At the r2SCAN meta-GGA level, a (100)-oriented ordered Hf<sub>0.5</sub>Ti<sub>0.5</sub>B<sub>2</sub> surface (I-4m2) (d<sub>slab</sub> = 4.8 Å) shows an average nearest-neighbor distance of 1.954 Å, a distance between the top and bottom atomic planes of the slab of 3.340 Å and a separation of the closest pair of atoms of 1.706 Å.
At the HSE06 hybrid DFT level, Al replacing B in HfB<sub>2</sub> (P-3m1) (on 1 of 36 sublattice sites) shows a mean density of states in a window of roughly ±0.4 eV centred on E<sub>F</sub> of 0.081 states/eV per atom.
At the GGA-PBEsol level, Sc<sub>4</sub>PS<sub>2</sub> (Cmcm) shows a V/N of 18.0 Å3/atom.
At the GGA-PBEsol level, a (10-10)-oriented ZnRh<sub>4</sub>Sc<sub>3</sub> surface (R-3m) (d<sub>slab</sub> = 5.1 Å) shows a mean density of states in a window of roughly ±0.2 eV centred on E<sub>F</sub> of 0.579 states/eV per atom.
At the r2SCAN meta-GGA level, a (10-10)-oriented Ga<sub>3</sub>NiSc<sub>3</sub>Ge<sub>2</sub> surface (P-62m) (d<sub>slab</sub> = 17.2 Å) shows an electron work function of 3.50 eV.
According to SevenNet-0 (machine-learned potential), a neutral Mg vacancy defect (site 3 of 3) in Cu<sub>4</sub>RhMg<sub>5</sub> (P4/mmm) (40-atom supercell, referenced to the pure elements) has an energy of formation of 2.32 eV.
According to DFT-LDA, a (11-20)-oriented ScYCSe surface (R3m) (d<sub>slab</sub> = 7.1 Å) has a computed direct gap E<sub>g</sub>,dir of 1.187 eV.
At the r2SCAN meta-GGA level, TiHf<sub>2</sub>Mg<sub>2</sub> (I4/mmm) shows a V/N of 21.2 Å3/atom.
At the r2SCAN meta-GGA level, a neutral Hf antisite on the Zn site in Zn<sub>4</sub>WHf (F-43m) (24-atom simulation cell) shows a mean radial shift ⟨Δr⟩ of the defect's first neighbours (negative if inward) of 0.094 Å and a max. displacement of host atoms of 0.112 Å.
According to r2SCAN+SOC, Zn substituting for Al (next to 8 Al, 2 Nb, 1 Ta and 1 W) in TaNbWAl9 (Fmm2) (1 in 27) has a substitution energy of -0.14 eV.
At the GGA-PBEsol level, Al<sub>2</sub>NiTa (P4/mmm) shows a Θ<sub>D</sub> (elastic) of 434.6 K.
At the GGA-PBEsol level, a (11-20)-oriented NbTaHf surface (P3m1) (d<sub>slab</sub> = 9.4 Å) shows a surface energy per unit area of 2.20 J/m².
According to SevenNet-0+D3(BJ) (machine-learned potential), a sheet of ZrSn4S2Se8 (Cm) (2 layers) has a cleaving energy of 0.32 J/m².
According to PET-OMat-S (machine-learned potential), a neutral Ru antisite on the Co site in SnCoRuMn (F-43m) (32-atom supercell, referenced to the pure elements) has an energy of formation of -0.11 eV.
At the GGA-PBEsol level, a neutral Ru antisite on the Pu site in cubic Laves phase Ru<sub>2</sub>Pu (24-atom simulation cell) (remark: doubtful) shows a mean radial shift ⟨Δr⟩ of the defect's first neighbours (negative if inward) of -0.077 Å and a max. displacement of host atoms of 0.099 Å.
At the PET-OMat-S (machine-learned potential) level, Fe<sub>2</sub>Ge<sub>8</sub>As<sub>3</sub>P<sub>5</sub> (P1) shows a Θ<sub>D</sub> (elastic) of 417.5 K.
According to r2SCAN meta-GGA, PdSe<sub>2</sub> (Pa-3) has a cell parameter a of 6.236 Å.
According to GGA-PBEsol, a neutral Br vacancy defect in Bi<sub>2</sub>SmO<sub>4</sub>Br (P4/mmm) (32-atom simulation cell) has a mean density of states in a window of roughly ±0.4 eV centred on E<sub>F</sub> of 0.762 states/eV per atom, a spin polarization near E<sub>F</sub> of 96.74 %, a total magnetic moment per cell of 20.61 μ_B and a maximum local spin moment of 5.068 μ_B.
At the PET-OMAD-S (machine-learned potential) level, Ga<sub>2</sub>PdIrLa (P4/nmm) (remark: doubtful: it relaxed to a cell whose proportions differ from the given one's by over 8%) shows a lowest optical phonon frequency at Γ (imaginary shown as negative) of 43.14 cm⁻¹.
At the HSE06 hybrid DFT level, a (001)-oriented CoMo<sub>5</sub>Ta<sub>6</sub> surface (Immm) (d<sub>slab</sub> = 20.2 Å) (remark: doubtful: it includes the strain energy of another functional's geometry) shows a surface energy per unit area of 3.18 J/m².
At the r2SCAN meta-GGA level, As replacing Te (3-fold site) in AgTe<sub>3</sub>I (Pmna) (on 1 of 24 sublattice sites) shows a substitution energy of 0.81 eV.
At the HSE06 hybrid DFT level, a neutral Ca vacancy defect in PtCaRa<sub>2</sub>O<sub>6</sub> (Fm-3m) (40-atom supercell, referenced to the pure elements) (remark: doubtful: it includes the strain energy of another functional's geometry) shows an energy of formation of 8.53 eV.
According to GGA-PBEsol, a (10-10)-oriented AlAu<sub>5</sub> surface (P-62m) (d<sub>slab</sub> = 12.9 Å) has an average nearest-neighbor distance of 2.744 Å, a distance between the top and bottom atomic planes of the slab of 11.30 Å and a separation of the closest pair of atoms of 2.656 Å.
According to SOGGA, BaCaF2 (R-3m) has a computed band gap E<sub>g</sub> of 0.00 eV.